With r2SCAN+rVV10, we obtain for an F atom (bonded to Pt of the surface; one of 2 alike) of reacted NF3 (split into FN (on Pt) and 2 × F (on Pt)) on clean Pt(111) (adsorbed at an areal density of 0.94/nm²) (remark: other products may be lower) a d(F–Pt_surf) of 1.95 Å and a height z (z = 0 at the top heavy atom of the adsorbate-free surface) of 2.0 Å.